DFT results

Within HSE06 ΔSCF on r2SCAN geometries, a Zn atom (neighbours O at 1.92, 1.94, 1.97 and 2.01 Å; nearest metal Zn at 2.72 Å) in amorphous-phase InGaZnO4 (melt-quench model no. 3, without defects) (remark: not checked against measurements; a learned potential made the glass) is found to have a zinc 2p core-level binding energy minus its mean value in the film without defects of 0.22 eV.
Within RPBE on rescaled rev-vdW-DF2 geometries, Al in place of one Sc atom 0.2 Å below the Al/Sc-terminated Al3Sc(111) surface (remark: the same calculation in rev-vdW-DF2 missed its lab check on pure metals) is found to have an Al-for-Sc substitution energy vs. solid aluminum and scandium of 1.69 eV and a segregation energy relative to the equivalent site 4.9 Å below the surface (negative if this site is favored) of -0.77 eV.
Within r²SCAN, tetragonal Cu8BaAs4 (I4/m) is found to have a lattice constant a of 10.438 Å and a unit-cell edge length c of 3.928 Å. Experimentally, it has a = 10.455, c = 3.969 Å.
the gas-phase reaction [Y(NMe2)3]2 → 2 Y(NMe2)3 was studied in a collision-limit estimate on r2SCAN-D4//PBE0-D3(BJ) (remark: not checked against measurements), where its upper limit of log10 k∞ (k∞ in s⁻¹) at 200 °C equals -7.0, its upper limit of log10 k∞ (k∞ in s⁻¹) at 300 °C equals -2.4 and its upper limit of log10 k∞ (k∞ in s⁻¹) at 400 °C equals 0.9.
Within a mean-field microkinetic model on rev-vdW-DF2 (worse than guessing on published processes), thermal ALD of Mo on Mo(110) from MoO2F2, then HCOOH (doses: 10 Pa for 2 s then 100 Pa for 10 s, with 5 s purges) (remark: this model missed its lab check; saturation is unsure, as dense layers rebuild the surface; no growth of Mo, with solid MoO2 favoured; that may be false, as this functional puts deposition too far uphill) is found to have a net growth per cycle of molybdenum at a deposition temperature of 300 °C of 0.00 atoms/nm² and a net growth per cycle of molybdenum at a deposition temperature of 400 °C of 0.00 atoms/nm².
Dicarbonyl(methylcyclopentadienyl)(nitrosyl)molybdenum adsorbed on methylated amorphous SiO2 (a model of SiOCH), with 2.8 Si-CH3 and 1.4 OH per nm² (1.45 nm² cell) was studied in transition-state theory on optB88-vdW//r2SCAN+rVV10 (remark: not checked against measurements; one patch of a glass that a learned potential made; the slab may have a lower form), where its Arrhenius E_des for intact molecular desorption at 250 °C equals 0.92 eV, its 150 °C rate constant for desorption as the intact molecule, as log10(k/s⁻¹) equals 7.5, its 250 °C rate constant for desorption as the intact molecule, as log10(k/s⁻¹) equals 9.6, its 350 °C rate constant for desorption as the intact molecule, as log10(k/s⁻¹) equals 11.1 and its 450 °C rate constant for desorption as the intact molecule, as log10(k/s⁻¹) equals 12.1.
The F interstitial in rhombohedral Sb2Te3 (using elemental reference phases for the atomic chemical potentials) was studied in HSE (remark: an unsure finite-size correction; a lower state may be missing; not checked against measurements), where its formation energy ΔEf with the Fermi level at the center of the bandgap equals -2.29 eV, its defect charge state q (EF at midgap) equals -1 e and its E_f(q = -1, EF = E_VBM) equals -2.08 eV.
Within RPBE, the bcc Mo(110) / 4 atomic planes of fcc Al(111) / bcc Mo(110) junction (listed from the bottom up, strained by up to 2.8%, close-packed rows parallel) (remark: the same calculation in r2SCAN missed its lab check; an idealized interface; a layer is distorted or partly rebuilt) is found to have a Wad (Al/upper Mo) of 3.39 J m-2.
Within r²SCAN, a Zn atom (bonded to 4 O; 3.47 Å from the defect) at interstitial H (charge +1; as a hydroxyl; nearest metals Ga at 2.3 Å, Zn at 2.6 Å, Ga at 2.7 Å, Zn at 2.9 Å and Zn at 3.1 Å) in amorphous Ga-Zn oxide (Ga:Zn = 1:5) (remark: such values missed their lab check; a learned potential made the glass) is found to have a ⁶⁷Zn C_Q of -24.4 MHz and a quadrupolar asymmetry of 0.60.
Within rev-vdW-DF2, CH2CHCHO on Ni(111) is found to have a shortest C–Ni bond length between adsorbate and surface of 1.97 Å, a shortest O–Ni bond length between adsorbate and surface of 2.00 Å, a maximum C–H bond distance in the adsorbate of 1.10 Å, a largest C-C bond length inside the adsorbate of 1.44 Å and a d_C–O of the adsorbed species of 1.35 Å.
TiP-type HfP (r2SCAN-optimized geometry) was studied in HSE06 + Boltzmann transport with a constant mean free path (remark: the same calculation in r2SCAN missed its lab check), where its 295 K ordinary Hall coeff. (low field, B along a, − for electrons, + for holes) equals -14.9 ×10⁻¹⁰ m³/C, its 295 K low-field ordinary Hall coefficient (B along c, electrons negative, holes positive) equals -6.79 ×10⁻¹⁰ m³/C and its direction-averaged ordinary low-field Hall coefficient RH at 295 K (negative for electrons) equals -12.2 ×10⁻¹⁰ m³/C.
ferroelectric t-PbTiO3(001) (P4mm) between (001)-oriented platinum plates with no voltage across them (17 cation planes thick, ending in PbO, fcc Pt strained to fit the film, abrupt single-domain model) was studied in PBEsol on r2SCAN+rVV10 geometries (remark: not checked against measurements), where its internal electric field along the film normal (positive along the polarization) equals -1.1 MV/cm.
Within rev-vdW-DF2//r2SCAN+rVV10, the ligand transfer F* + SiCl4 → Cl* + SiFCl3, which hands Cl to a top La atom (originally bonded to 9 F) on (0001) LaF3 (lateral cell area of 1.33 nm²) (remark: not checked against measurements; other bonds change too) is found to have an energy of adsorption before the reaction step (negative if bound) of -0.42 eV, an energy of the separated products relative to the separated reactants of -0.58 eV, an energy of the adsorbed product state with respect to the separated reactants of -1.08 eV and a desorption energy (E_des) of the gas-phase product of 0.50 eV.
Within PBE0-D3(BJ)/SMD//B3LYP-D4 with 12 explicit outer waters, the reaction of [Ga(H2O)6]³⁺ with H2NSO3⁻ in water to give [Ga(H2NSO3)(H2O)5]²⁺ and H2O (ligand, in any protonation state: sulfamate) (remark: the same calculation in ωB97M-V/SMD missed its lab check; the method's mean absolute error on like measurements is 2.2 log units) is found to have a binding constant expressed as log10 K at 25 °C of -0.1.
the gas-phase dissociation Ru(allyl)Br(CO)2 → Ru(allyl)Br(CO) + CO was studied in PBE0-D3(BJ)//ωB97X-D3(BJ) (remark: not checked against measurements), where its energy required to break the bond at T = 0 K equals 1.31 eV.
Within PBE0-D3(BJ)/SMD//B3LYP-D4, the aqueous reaction CH3C(O)OOH + Ge(OH)(GeH3)2(SiH3) → CH3COOH + Ge(OH)(GeH3)2(OSiH3) (undissociated molecules at 1 mol/L in pure water, no explicit solvent) (remark: checked against only a few measurements) is found to have a G(products) − G(reactants) at 25 °C of -422.5 kJ/mol.